{"formula": "Cr3Si-type Nb3Si", "case": "Cd replacing Nb, substitution level 1/24", "xc": "BEEF-vdW", "density of states within about 0.4 eV of the Fermi level [states/eV per atom]": 0.877}
{"formula": "IrLa4Se2S", "sg": "P2/m, No. 10", "xc": "HSE06", "density of states within about 0.4 eV of the Fermi level [states/eV per atom]": 0.495}
{"formula": "Al5Ag4Ni", "sg": "Pm, No. 6", "case": "Si replacing Al (site 1 of 5), substitution level 1/20", "xc": "HSE06", "density of states within about 0.4 eV of the Fermi level [states/eV per atom]": 0.220}
{"formula": "MoSi7C8", "sg": "I-4m2", "xc": "LDA", "density of states within about 0.4 eV of the Fermi level [states/eV per atom]": 0.258, "largest spin moment on one atom [μB]": 0.002}
{"formula": "Ni15CoFe4", "sg": "P4/mmm, No. 123", "case": "Mn replacing Fe (site 2 of 2), dopant: Mn, 25%", "xc": "PBEsol", "density of states within about 0.4 eV of the Fermi level [states/eV per atom]": 0.977, "spin polarisation near the Fermi level [%]": -49.94, "net spin moment of the cell [μB]": 22.88, "largest spin moment on one atom [μB]": 3.200}
{"formula": "BaPdAg2Ga4", "sg": "R-3m", "case": "Cu substituting for Pd, 1 in 4", "xc": "SG4", "density of states within about 0.4 eV of the Fermi level [states/eV per atom]": 0.407}
{"formula": "Zn8Cu3Sr3", "sg": "Immm, No. 71", "case": "Al replacing Zn (4-fold site), dopant: Al, 6.25%", "xc": "HSE06", "density of states within about 0.4 eV of the Fermi level [states/eV per atom]": 0.370}
{"formula": "Rh3La2Ge", "sg": "R-3m, No. 166", "xc": "HSE06", "density of states within about 0.4 eV of the Fermi level [states/eV per atom]": 0.400}